Calculated properties

W₃As₄ (C2/m)
functional: r²SCAN
average QTAIM atomic volume of W: 15.3 Å³
average QTAIM atomic volume of As: 19.2 Å³

NdBiO4 (P2/c)
functional: r²SCAN
average QTAIM atomic volume of Nd: 15.9 Å³
average QTAIM atomic volume of Bi: 13.6 Å³
average QTAIM atomic volume of O: 14.0 Å³

Ta₃Nb₈ (C2/m)
functional: r²SCAN
average QTAIM atomic volume of Ta: 19.1 Å³
average QTAIM atomic volume of Nb: 17.6 Å³

CeCm4O10 (I4/mmm)
functional: r²SCAN
average QTAIM atomic volume of Ce: 14.9 Å³
mean atomic basin volume of curium from Bader analysis: 15.0 Å³
average QTAIM atomic volume of O: 12.4 Å³

RbK₂NaBr₄ (Cmcm)
functional: r²SCAN+rVV10
average QTAIM atomic volume of Rb: 31.4 Å³
average QTAIM atomic volume of K: 21.9 Å³
average QTAIM atomic volume of Na: 10.1 Å³
average QTAIM atomic volume of Br: 49.4 Å³

Ba₂CaSb₂ (Ibam)
functional: r²SCAN+rVV10
average QTAIM atomic volume of Ba: 33.3 Å³
average QTAIM atomic volume of Ca: 16.2 Å³
average QTAIM atomic volume of Sb: 62.6 Å³

K₄Au₃I (R3̄m)
functional: r²SCAN
average QTAIM atomic volume of K: 21.4 Å³
average QTAIM atomic volume of Au: 42.3 Å³
average QTAIM atomic volume of I: 51.1 Å³

Cs₂SeCl₆ (cesium hexachloroselenate) (Fm3̄m)
functional: r²SCAN+rVV10
average QTAIM atomic volume of Cs: 35.1 Å³
average QTAIM atomic volume of Se: 13.4 Å³
average QTAIM atomic volume of Cl: 30.2 Å³

NaReBr6 (C2/m)
functional: r²SCAN+rVV10
average QTAIM atomic volume of Na: 9.5 Å³
average QTAIM atomic volume of Re: 14.2 Å³
average QTAIM atomic volume of Br: 34.9 Å³

Ti6InSb2 (P-62m)
functional: r²SCAN
average QTAIM atomic volume of Ti: 13.6 Å³
average QTAIM atomic volume of In: 27.8 Å³
average QTAIM atomic volume of Sb: 30.6 Å³

ZnInF₃ (Cmcm)
functional: r²SCAN+rVV10
average QTAIM atomic volume of Zn: 8.5 Å³
average QTAIM atomic volume of In: 23.7 Å³
average QTAIM atomic volume of F: 13.4 Å³

BaCuO2(O2) (P-1)
functional: r²SCAN
average QTAIM atomic volume of Ba: 25.1 Å³
average QTAIM atomic volume of Cu: 10.5 Å³
average QTAIM atomic volume of O: 13.5 Å³

AuSbSe (Pca2₁)
functional: r²SCAN+rVV10
average QTAIM atomic volume of Au: 24.6 Å³
average QTAIM atomic volume of Sb: 26.4 Å³
average QTAIM atomic volume of Se: 27.1 Å³

La₂Y₄Sb₃N₂ (I4/mmm)
functional: r²SCAN+rVV10
average QTAIM atomic volume of La: 25.0 Å³
average QTAIM atomic volume of Y: 16.1 Å³
average QTAIM atomic volume of Sb: 43.8 Å³
average QTAIM atomic volume of N: 17.3 Å³

Li₂AgIn (F4̄3m)
functional: r²SCAN
average QTAIM atomic volume of Li: 3.9 Å³
average QTAIM atomic volume of Ag: 30.5 Å³
average QTAIM atomic volume of In: 31.8 Å³

Mg₂Au₄AlSn (R3̄m)
functional: r²SCAN
average QTAIM atomic volume of Mg: 5.7 Å³
average QTAIM atomic volume of Au: 26.2 Å³
average QTAIM atomic volume of Al: 7.4 Å³
average QTAIM atomic volume of Sn: 21.3 Å³

orthorhombic-II hafnium oxide
functional: r²SCAN
average QTAIM atomic volume of Hf: 9.4 Å³
average QTAIM atomic volume of O: 10.1 Å³

Cd3TeS2 (Fdd2)
functional: r²SCAN+rVV10
average QTAIM atomic volume of Cd: 21.7 Å³
average QTAIM atomic volume of Te: 42.1 Å³
average QTAIM atomic volume of S: 29.9 Å³

Cu₇Ag (P4/mmm)
functional: r²SCAN
average QTAIM atomic volume of Cu: 11.7 Å³
average QTAIM atomic volume of Ag: 15.5 Å³

LaAu₄Al₈Ge (I4/mmm)
functional: r²SCAN
average QTAIM atomic volume of La: 22.2 Å³
average QTAIM atomic volume of Au: 37.1 Å³
average QTAIM atomic volume of Al: 8.2 Å³
average QTAIM atomic volume of Ge: 28.4 Å³

CaGa₂Se₄ (calcium selenogallate) (Cccm)
functional: r²SCAN+rVV10
average QTAIM atomic volume of Ca: 14.8 Å³
average QTAIM atomic volume of Ga: 13.4 Å³
average QTAIM atomic volume of Se: 32.8 Å³

WIr5Ga4 (P4/mmm)
functional: r²SCAN
average QTAIM atomic volume of W: 13.2 Å³
average QTAIM atomic volume of Ir: 17.6 Å³
average QTAIM atomic volume of Ga: 9.8 Å³

CaRh₂Si (P6₃/mmc)
functional: r²SCAN
average QTAIM atomic volume of Ca: 12.9 Å³
average QTAIM atomic volume of Rh: 20.7 Å³
average QTAIM atomic volume of Si: 12.4 Å³

TiNbZnSn (Pmmm)
functional: r²SCAN
average QTAIM atomic volume of Ti: 11.7 Å³
average QTAIM atomic volume of Nb: 18.3 Å³
average QTAIM atomic volume of Zn: 16.3 Å³
average QTAIM atomic volume of Sn: 23.0 Å³